Computed values

Formula & Case & Theory & Remark & Selenium 4p content of the orbital containing the added electron in the fragmented negative ion [%] & Nitrogen 2p content of the orbital containing the added electron in the fragmented negative ion [%] & RMS radius of the excess-electron orbital in the fragmented anion [angstrom] \\
\hline
gaseous Se(NHMe)(NEtMe) & name: (ethylmethylamido)(methylamido)selenium & ωB97M-V//ωB97X-D3(BJ) & the ion is at best metastable & 76 & 16 & 1.8 \\